DFT results

A dilute Cu solute in Co7Ni in Fm-3m was studied in r2SCAN, where its copper heat of solution equals 0.35 eV, its enthalpy of solution of Cu at saturation equals 0.35 eV, its volume change per Cu solute atom equals 0.6 Å3 and its excess of the dissolution enthalpy at saturation over its element-referenced value equals 0.00 eV.
A dilute Cu solute in NbPt2 in Immm was studied in r2SCAN, where its copper heat of solution equals 0.02 eV, its enthalpy of solution of Cu at saturation equals 0.12 eV, its volume change per Cu solute atom equals -2.4 Å3 and its excess of the dissolution enthalpy at saturation over its element-referenced value equals 0.11 eV.
Within r2SCAN, a dilute Cu solute in Sc3Si5 in P-62m is found to have a copper heat of solution of -0.44 eV, an enthalpy of solution of Cu at saturation of 0.05 eV and a volume change per Cu solute atom of 2.7 Å3.
Within r2SCAN, a dilute Cu solute in Ti5N2 in C2/c is found to have a copper heat of solution of 1.84 eV, an enthalpy of solution of Cu at saturation of 2.19 eV, a volume change per Cu solute atom of 12.1 Å3 and an excess of the dissolution enthalpy at saturation over its element-referenced value of 0.35 eV.
Within r2SCAN, a dilute Cu solute in AlB2-type NbB2 in P6/mmm is found to have a copper heat of solution of 0.84 eV, an enthalpy of solution of Cu at saturation of 0.84 eV, a volume change per Cu solute atom of 7.6 Å3 and an excess of the dissolution enthalpy at saturation over its element-referenced value of 0.00 eV.
Within r2SCAN, a dilute Cu solute in Ti3B4 in Immm is found to have a copper heat of solution of 1.95 eV, an enthalpy of solution of Cu at saturation of 2.07 eV, a volume change per Cu solute atom of 9.0 Å3 and an excess of the dissolution enthalpy at saturation over its element-referenced value of 0.12 eV.
A dilute Cu solute in HfTi2C3 in Immm was studied in r2SCAN, where its copper heat of solution equals 2.44 eV, its enthalpy of solution of Cu at saturation equals 2.44 eV, its volume change per Cu solute atom equals 9.4 Å3 and its excess of the dissolution enthalpy at saturation over its element-referenced value equals 0.00 eV.
A dilute Cu solute in Co3Ga in P63/mmc was studied in r2SCAN, where its copper heat of solution equals 0.02 eV, its enthalpy of solution of Cu at saturation equals 0.02 eV, its volume change per Cu solute atom equals -2.7 Å3 and its excess of the dissolution enthalpy at saturation over its element-referenced value equals 0.00 eV.
A dilute Cu solute in Nb4Pt in C2/m was studied in r2SCAN, where its copper heat of solution equals 0.33 eV, its enthalpy of solution of Cu at saturation equals 0.33 eV, its volume change per Cu solute atom equals -1.9 Å3 and its excess of the dissolution enthalpy at saturation over its element-referenced value equals 0.00 eV.
A dilute Cu solute in TiNbC2 in R-3m was studied in r2SCAN, where its copper heat of solution equals 2.68 eV, its enthalpy of solution of Cu at saturation equals 2.68 eV, its volume change per Cu solute atom equals 8.4 Å3 and its excess of the dissolution enthalpy at saturation over its element-referenced value equals 0.00 eV.